First-principles data

Formula & Symmetry & System & Functional & Remark & Result \\
\hline
BaLaGaO4 & I4mm & (100) surface, 9.9 Å film & optB88-vdW & - & electron affinity χ 2.4 eV \\
N5Nb4 & I4/m & - & DFT (PBEsol) & doubtful: it includes the strain energy of another functional's geometry & formation energy per atom -1.2 eV per atom \\
NbO5Ta & P2/m & N substitutional on O (site 6 of 6), x_N = 5% & DFT-LDA & - & a-axis lattice constant 5.739 Å; lattice parameter b 3.551 Å; length of lattice vector c 11.65 Å; average of the 2 shortest interatomic distances from the doping site 1.947 Å; change in cell volume per atom 3.222 % \\
Ge5Pb2Si5 & P3m1 & Ga substitutional on Pb (site 2 of 2), 1 in every 6 substituted & DFT (PBE) & - & density of electronic states g(E) within roughly 0.4 eV on either side of the Fermi level 0.090 states/eV per atom \\
(11-20)-oriented RuW surface & R-3m & 4.1 Å slab & PET-OMat-S (machine-learned potential) & - & surface formation energy 2.6 J m⁻² \\
Ga6SSe3Te2 & P321 & - & PBE+D3(BJ) & - & reciprocal of the direction-averaged inverse hole effective mass 0.192 mₑ; energy of mixing ΔE_mix (reference states: Ga2TeSe and Ga2SSe, both in space group P-6m2) -6.684 meV per atom \\
Al3CoCuIr & P4mm & Ga substitutional on Al (next to 4 Cu and 4 Ir), 1 in every 12 substituted & DFT (PBEsol) & - & substitution energy 0.7 eV \\
Ga3InSSe3 & P3m1 & - & HSE06@PBE & - & theoretical maximum gap around the Fermi energy 1.361 eV; theoretical ε(lowest unoccupied) − ε(highest occupied) 1.361 eV \\
MgCdZn2O4 & Pm & - & DFT (PBE) & - & formation energy per atom -1.6 eV per atom \\
CNTi2 & Pmmn & Pb substitutional on Ti (next to 2 C and 4 N), x_Pb = 6.25% & r²SCAN+SOC & - & density of electronic states g(E) within roughly 0.4 eV on either side of the Fermi level 0.302 states/eV per atom \\
Pt4SSe7 & Pm & two-dimensional (2D) nanosheet, 1-layer slab & r²SCAN+D3(BJ) & - & theoretical min. direct gap 1.705 eV \\
double perovskite Ba2MgO6Re & - & neutral Ba vacancy, 30-atom cell, μi = μi(pure element) & WC & doubtful: it includes the strain energy of another functional's geometry & defect formation energy 5.3 eV \\
HfSeTe & - & Nb substitutional on Hf in a sheet, x_Nb = 25% & DFT-LDA & - & density of electronic states g(E) within roughly 0.4 eV on either side of the Fermi level 0.370 states/eV per atom \\
(010)-oriented HfO4Ti surface & Pc & 14.2 Å slab & HSE06 hybrid DFT & - & ionisation energy 8.6 eV \\
KNi2Se2 & I4/mmm & - & DFT-LDA & doubtful: the average over energy may be far from the value at the Fermi level itself, and can even change the other way & density of electronic states g(E) within roughly 0.4 eV on either side of the Fermi level 1.103 states/eV per atom \\
(100)-oriented GeSiTi surface & Fdd2 & 3.7 Å slab & r2SCAN meta-GGA & - & work function Φ 3.9 eV \\